First-principles data

Q: What does RPBE give for substitutional Mn on the Ni site at the Σ7(321)[-111] symmetric tilt grain boundary in CsCl-type NiAl (1.09 solute atoms per nm²) (remark: not checked against measurements)?
A: The lowest segregation energy relative to the same kind of site in bulk NiAl (negative if bound) is -0.35 eV.